DFT results

r2SCAN gives a substitutional chlorine impurity (Cl_O) in an amorphous oxide of Ga and Zn in the atomic ratio 2:1 (on an O site originally bonded to Ga (1.94 Å), Zn (1.97 Å), Zn (1.98 Å), Ga (2.13 Å), E_F at the CBM, referenced to ½Cl2 and ½O2) (remark: a learned potential made the glass; not checked against measurements; one site in one model) an E_f (q = +1) of 1.82 eV and an E_f (q = -1) of 2.76 eV. optB88-vdW on rev-vdW-DF2 geometries gives an ordered monolayer of the thiol C12H26S (R-SH → RS* + ½ H2, R = dodecyl) on bare CoSi2(111), ending in a Si-Co-Si trilayer (grafting density 3.28 molecules/nm², 2 per simulation cell) (remark: this kind of calculation missed its lab check; such changes were mostly too negative; noisy by about 0.05 eV) a work function change upon coating of -1.52 eV.